Computed values

formula	system	method	remark	distance from the Br atom to its nearest neighbour, O (charge +1) [Å]	displacement of the Br atom from the lattice site (charge +1) [Å]	distance from the Br atom to its nearest neighbour, Y (charge 0) [Å]	displacement of the Br atom from the lattice site (charge 0) [Å]	distance from the Br atom to its nearest neighbour, Y (charge -2) [Å]	displacement of the Br atom from the lattice site (charge -2) [Å]
rhombohedral YOF	substitutional Br on the F site (Br_F)	DD-RSH-CAM	this charge state isn't settled	2.53	0.36	2.63	0.16	2.62	0.32